First-principles data

With DFT (LDA), we obtain for the TiAl3-type TaPd3(1 0 0) surface (d_slab = 3.9 Å) an electronic DOS in a window of about ±0.2 eV centered on the Fermi energy of 1.168 states/eV per atom. With HSE06@PBE, we obtain for the neutral V(O) defect in cinnabar-type HgO (biaxial ε∥ = -0.75% on (0001), 24 atoms/cell) a calculated largest spacing between adjacent energy levels near the Fermi level of 2.512 eV and a calculated gap between the highest occupied and lowest unoccupied levels of 2.512 eV. In the lab, undoped HgO (montroydite, Pnma) shows a band gap of 1.9 eV. With AM05, we obtain for trigonal HfZrTiN3 (P3m1) an electronic DOS in a window of about ±0.4 eV centered on the Fermi energy of 0.339 states/eV per atom. Calculations on an atomically thin sheet of monoclinic HfZrSe2Te2 (P2/m) (N = 2 layers) with rVV10 yield a cleaving energy of 0.42 J/m².